Compound & Space group & System & Functional & Result \\
\hline
AgF2H & R-3m & (11-20) surface, 7.4 Å film & revTPSS & electron affinity 3.91 eV \\
In6GaAlN8 & Cm & neutral point defect Vac_{In} (site 4 of 6), 32 atoms/cell & r2SCAN meta-GGA & total spin magnetic moment of the cell 3 μ_B; largest single-site spin moment (m_max) 0.715 μ_B \\